Ca₂MgO₃ (calcium magnesium oxide) in Immm, (010) surface, 11.6 Å thin film / DFT-r2SCAN / E_surf 0.8 J/m2
Y₃Au₄Ga₂ intermetallic in C2/m, (110) surface, 8.2 Å thin film / optB88-vdW (remark: doubtful: it includes the strain energy of another functional's geometry) / E_surf 1.4 J/m2
SrTl₃ intermetallic in Pm3̄m, (111) surface, 16.9 Å thin film / DFT-PBEsol / E_surf 0.5 J/m2
La3ZnAl3Si2 in P-62m, (10-10) surface, 6.2 Å film / SevenNet-l3i5 (machine-learned potential) / E_surf 0.9 J/m2
La2NiZnO6 in R-3, (11-20) surface, 8.2 Å film / DFT (LDA) (remark: doubtful: it includes the strain energy of another functional's geometry) / E_surf 1.4 J/m2
MgZnS2 in Pnma, (001) surface, 20.6 Å film / SG4 (remark: doubtful: it includes the strain energy of another functional's geometry) / E_surf 0.5 J/m2
PdNi₂Au₃Sn₆ intermetallic in P3̄m1, (101̄0) surface, 7.1 Å thin film / DFT-PBEsol / E_surf 1.0 J/m2
Rh₈Cu intermetallic in I4/mmm, (110) surface, 16.9 Å thin film / DFT-HSE06 (remark: doubtful: it includes the strain energy of another functional's geometry) / E_surf 2.5 J/m2
In₄AlP₄Sb(010) in Imm2, 8.4 Å thin film / DFT (LDA) (remark: doubtful: it includes the strain energy of another functional's geometry) / E_surf 0.7 J/m2
CoNiSi in Pnma, (001) surface, 7.0 Å film / DFT-HSE06 (remark: doubtful: it includes the strain energy of another functional's geometry) / E_surf 2.2 J/m2
CuSnSb₂ (copper tin antimonide) in I4̄2d, (110) surface, 10.9 Å thin film / DFT (LDA) (remark: doubtful: it includes the strain energy of another functional's geometry) / E_surf 0.7 J/m2
Pd₅Sn intermetallic in R32, (101̄0) surface, 8.3 Å thin film / HSE12s (remark: doubtful: it includes the strain energy of another functional's geometry) / E_surf 1.4 J/m2
TaNb₂W₈ intermetallic in C2/m, (001) surface, 20.6 Å thin film / r²SCAN+SOC / E_surf 3.7 J/m2
Sc₇Co₂S₂ (scandium cobalt sulfide) in Imm2, (010) surface, 6.8 Å thin film / DFT-r2SCAN / E_surf 2.0 J/m2
CuSe₂ (copper selenide) in P6₃/mmc, (0001) surface, 9.7 Å thin film / MACE-MPA-0 (machine-learned potential) / E_surf 0.4 J/m2
AuCu3 in Pmmm, (110) surface, 6.4 Å film / DFT-r2SCAN / E_surf 1.3 J/m2
Y6P5As in C2/m, (010) surface, 6.0 Å film / DFT-PBEsol / E_surf 1.7 J/m2
NiAl₁₂ intermetallic in Im3̄, (001) surface, 3.7 Å thin film / DFT (LDA) (remark: doubtful: it includes the strain energy of another functional's geometry) / E_surf 1.2 J/m2
Ti₄GaC₂Se(112̄0) in P6̄m2, 4.7 Å thin film / DFT-PBEsol / E_surf 2.4 J/m2
L21 GdPd₂In(110), 4.8 Å thin film / PBEsol+SOC / E_surf 0.9 J/m2
Pd2NiAu in R-3m, (10-10) surface, 7.9 Å film / DFT-PBEsol / E_surf 1.7 J/m2
TiNb4Mo5 in P4/mmm, (110) surface, 6.8 Å film / HSEsol (remark: doubtful: it includes the strain energy of another functional's geometry) / E_surf 3.0 J/m2
Pt₇Ag₂ intermetallic in P3̄1m, (0001) surface, 6.9 Å thin film / DFT-PBEsol / E_surf 1.6 J/m2
AgCuIn₂Bi₂ intermetallic in F222, (110) surface, 9.7 Å thin film / BEEF-vdW (remark: doubtful: it includes the strain energy of another functional's geometry) / E_surf 0.4 J/m2
AgAlS2 in R-3m, (11-20) surface, 12.3 Å film / DFT-PBEsol / E_surf 0.6 J/m2
YAg₂In intermetallic in Fm3̄m, (110) surface, 7.3 Å thin film / HISS (remark: doubtful: it includes the strain energy of another functional's geometry) / E_surf 1.1 J/m2
Mg4Rh2Ag3 in P-3m1, (0001) surface, 8.4 Å film / r²SCAN+rVV10 (remark: doubtful: it includes the strain energy of another functional's geometry) / E_surf 1.4 J/m2
Li₂AgAsS₄(100) in I4̄2m, 5.5 Å thin film / GAM (remark: doubtful: it includes the strain energy of another functional's geometry) / E_surf 0.4 J/m2
Al₅Se₈ (aluminum selenide) in F4̄3m, (001) surface, 10.4 Å thin film / DFT-HSE06 (remark: doubtful: it includes the strain energy of another functional's geometry) / E_surf 0.1 J/m2
Ca4InSb in P4/mmm, (101) surface, 4.3 Å film / MS-PBEl (remark: doubtful: it includes the strain energy of another functional's geometry) / E_surf 0.4 J/m2
SrMg₄Ga₂ intermetallic in Cmmm, (100) surface, 9.0 Å thin film / optB88-vdW (remark: doubtful: it includes the strain energy of another functional's geometry) / E_surf 0.9 J/m2
NiCu2Zn3 in P4/mmm, (110) surface, 7.6 Å film / vdW-DF3-opt1 (remark: doubtful: it includes the strain energy of another functional's geometry) / E_surf 1.7 J/m2